Computed values

| Formula | Theory | Remark | κ_AF(300 K) [W/m-K] | Thermal diffusivity at 300 K [mm²/s] |
|---|---|---|---|---|
| amorphous Zn0.53Al0.24In0.23O1.235 | r²SCAN+rVV10 | a learned potential made the glass; this method failed its lab check; its conductivities tend to be low | 0.753 | 0.292 |
| amorphous Zr0.5Pb0.25Ti0.25O1.75 | r²SCAN+rVV10 | a learned potential made the glass; this method failed its lab check; its conductivities tend to be low | 0.764 | 0.336 |
| amorphous Si–N (56 at.% Si and 44 at.% N, density 2.608 g/cm³) | r²SCAN+rVV10 | a learned potential made the glass; this method failed its lab check; its conductivities tend to be low | 1.01 | 0.546 |
| amorphous Sn78Al22 oxide | r²SCAN+rVV10 | a learned potential made the glass; this method failed its lab check; its conductivities tend to be low | 0.822 | 0.336 |
| amorphous SiAlOxNy (Si:Al = 65:35, O:N = 78:22) | r²SCAN+rVV10 | a learned potential made the glass; this method failed its lab check; its conductivities tend to be low | 1.11 | 0.550 |
| amorphous Hf0.93Si0.07O2 | r²SCAN+rVV10 | a learned potential made the glass; this method failed its lab check; its conductivities tend to be low | 0.812 | 0.326 |
| amorphous SiAlOxNy (Si:Al = 67:33, O:N = 61:39) | r²SCAN+rVV10 | a learned potential made the glass; this method failed its lab check; its conductivities tend to be low | 1.22 | 0.581 |
| amorphous As0.31Sb0.26Se0.18S0.25 | r²SCAN+rVV10 | a learned potential made the glass; this method failed its lab check; its conductivities tend to be low | 0.158 | 0.112 |
| amorphous Zn0.63In0.24Ga0.13O1.19 | r²SCAN+rVV10 | a learned potential made the glass; this method failed its lab check; its conductivities tend to be low | 0.763 | 0.289 |
| amorphous Zn31Sn30In29Ga10 oxide | r²SCAN+rVV10 | a learned potential made the glass; this method failed its lab check; its conductivities tend to be low | 0.820 | 0.318 |
| amorphous SiCaOxNy (Si:Ca = 87:13, O:N = 34:66) | r²SCAN+rVV10 | a learned potential made the glass; this method failed its lab check; its conductivities tend to be low | 1.10 | 0.561 |
| amorphous SiOxNy (O:N = 79:21) | r²SCAN+rVV10 | a learned potential made the glass; this method failed its lab check; its conductivities tend to be low | 0.916 | 0.544 |